Computed values

formula & system & method & remark & C_Q(⁶⁷Zn) [MHz] & quadrupolar asymmetry \\
\hline
non-crystalline InGaZnO$_{4}$ & Zn atom (bonded to 4 O at 1.93 to 2.07 Å), quenched structure 4, no defects & r2SCAN & such values missed their lab check; a learned potential made the glass & 17.1 & 0.44 \\
non-crystalline In-Zn oxide of metal composition In:Zn = 1:3 & Zn atom (bonded to 4 O; 3.41 Å from the defect) at an O vacancy holding two H (charge +2; as one H on metal and a hydroxyl; the missing O was bonded to 2 In and 2 Zn; nearest metals Zn at 1.8 Å, Zn at 2.3 Å, In at 2.5 Å, In at 2.6 Å and Zn at 2.8 Å) & r2SCAN & such values missed their lab check; a learned potential made the glass & 35.5 & 0.63 \\